r2SCAN ΔSCF on r2SCAN+rVV10 geometries run on amorphous HfO2 surface with OH at an areal density of 6.7 nm⁻², O atom (in C4H13HfN2O; bonded to H and Hf; accepting 2 H bonds from O) of the adsorbed product of the step O-Hf(NMe2)3* + H2O → O-Hf(NMe2)2(OH)* + HNMe2 (earlier: Hf(NMe2)4 binds at O-H and loses NMe2 as HNMe2), surface concentration Γ = 0.84 nm⁻² (remark: its lab check passed, but had no case like this; one small patch, and a learned potential made the glass; the product may have lower forms) finished: O 1s BE (vs. E_vac of the adsorbate-free surface, one-point calibration to experiment) = 536.04 eV, O 1s BE shift from the substrate signal = 1.69 eV, O 1s initial-state shift vs. the substrate line = 0.51 eV, core-hole screening contribution to the O 1s BE shift relative to the substrate signal = 1.18 eV